{"formula": "clean surface of InGaZnO₄ in the amorphous phase", "case": "surface Zn atom (bonded to 3 O, and to N of the adsorbate; 1.6 Å below the adsorbate-free surface's top heavy atom) beside reacted SiH(NMe2)3 (split into C6H18N3Si (on O and Zn) and H (on Ga)), 0.86 nm⁻² coverage", "xc": "r²SCAN ΔSCF on r²SCAN+rVV10 geometries", "remark": "its lab check passed, but had no case like this; one small patch, and a learned potential made the glass; its calibration, in a metal, may not carry over; other products may be lower", "Zn 2p3/2 XPS peak position on a binding-energy scale zeroed at the adsorbate-free surface's vacuum level and calibrated with one measured line [eV]": 1027.24}